DFT results

Task: estimate the PBEsol on r2SCAN+rVV10 geometries result for a free-standing (111) slab of polar orthorhombic (Pca21) HfO2 with 6 cation layers (bare slab, polar direction along c) (remark: not checked against measurements; includes the effect of the field from its faces' net charge).
Answer: surface excess energy per unit area relative to the parent crystal, averaged over both sides 1.459 J/m² and energy with respect to the bulk monoclinic (P21/c) phase 400.8 meV per cation

Task: estimate the r2SCAN on r2SCAN+rVV10 geometries result for a free-standing (011) slab of polar orthorhombic (Pca21) Hf0.5Zr0.5O2 with 8 cation layers (5 H2O adsorbed for every 37 Å² of each face, alternately stacked Hf and Zr planes, polar direction parallel to c) (remark: not checked against measurements; includes the effect of the field from its faces' net charge).
Answer: surface excess energy per unit area relative to the parent crystal and gaseous H2O at 0 K, averaged over both sides -0.606 J/m² and E − E_ref (ref.: bulk monoclinic P21/c with isolated H2O at 0 K) -122.7 meV per cation

Q: What does r2SCAN on r2SCAN+rVV10 geometries give for a free-standing (101) film of 8 cation layers cut from polar orthorhombic (Pca21) ZrO2 (polar axis c, with 3 NH3 taken up on each face per 37 Å² cell) (remark: not checked against measurements; includes the effect of the field from its faces' net charge; it may have no barrier to the lower form; only metastable)?
A: The surface excess energy per unit area relative to the parent crystal and gaseous NH3 at 0 K, averaged over both sides is 0.624 J/m², the E − E_ref (ref.: bulk monoclinic P21/c with isolated NH3 at 0 K) is 230.4 meV per cation and the mean NH3 uptake energy per molecule, relative to the adsorbate-free film (negative if downhill) is -0.986 eV.